Computed values

At the optB88-vdW//r2SCAN+rVV10 level, the reaction O-H* + SiH4 → O-SiH3* + H2 on amorphous Si₂N₂O with surface coverages of 1.7 nm⁻² for NH₂, 3.4 nm⁻² for OH and 3.4 nm⁻² for NH (1.18 nm² cell) (remark: r2SCAN+rVV10 missed its lab check on barriers; its edge-sharing tetrahedra may be unusually reactive; one patch of a glass that a learned potential made; the slab has a lower form) shows an activation barrier (from the adsorbed state) of 1.41 eV and a transition-state energy (relative to the separated reactants) of 1.06 eV.
According to r2SCAN+rVV10, t-phase HfO₂ (space group P42/nmc) with 12.5 cation% Ga and 12.5 cation% Ta (stress-free, one quasi-random Hf24Ga4Ta4O64 cell) (remark: the tetragonal cell is distorted, and is tetragonal only on average) has a density of 9.910 g/cm³.
At the HSE06 on r2SCAN geometries level, an O atom (bonded to 1 In, 1 Ga and 1 Zn; to 1 In, 2 Ga and 1 Zn without the defect; 3.53 Å from the defect) at an O vacancy holding one H (charge -1; as H on metal; the missing O was bonded to 1 Ga and 2 Zn; nearest metals Ga at 1.6 Å, Zn at 2.4 Å, Zn at 2.8 Å, Zn at 3.3 Å and Ga at 3.3 Å) in low-density amorphous InGaZnO₄ (5.53 g/cm³) (remark: such values missed their lab check; a learned potential made the glass; metals trap two of the electrons, and in HSE06 such forms are almost never as stable as charge +1) shows a quadrupole coupling C_Q of ¹⁷O of 4.97 MHz.
At the a mean-field microkinetic model on rev-vdW-DF2 (worse than guessing on published processes) level, thermal ALD of Ni2Si on Ni-terminated δ-Ni2Si(100) (axes b < a < c) from Ni(tmeda)Cl2, then SiCl4, then H2 (doses: 10 Pa for 2 s then 100 Pa for 10 s then 100 Pa for 10 s, with 5 s purges, tmeda: tetramethylethylenediamine) (remark: this model missed its lab check; growth from the precursor alone may be false; the model has no sink for the precursor's carbon, so any that stays limits growth; rests on which adsorbates are assumed to crowd each other; the film may be impure; a dose's limit may be the assumed depth at some temperatures) shows a lowest temperature of the ALD window (scanned from 50 to 400 °C) of 75 °C.